DFT results

[GGA-PBEsol] Hg7Cu [Fmmm, No. 69], with the lattice vectors of Ag7Cu (remark: without LO-TO splitting): ω_max(Γ) = 186 cm⁻¹
[GGA-PBEsol] Ba3PbSn2O9 [P-3m1, No. 164] (remark: without LO-TO splitting): ω_max(Γ) = 726 cm⁻¹
[GGA-PBEsol] Sn7C [Pm], +1.8% shear strain between [001] and [010] (remark: without LO-TO splitting): ω_max(Γ) = 523 cm⁻¹
[HSE06] Sc3ZnS [Pm-3m, No. 221] (remark: without LO-TO splitting): ω_max(Γ) = 535 cm⁻¹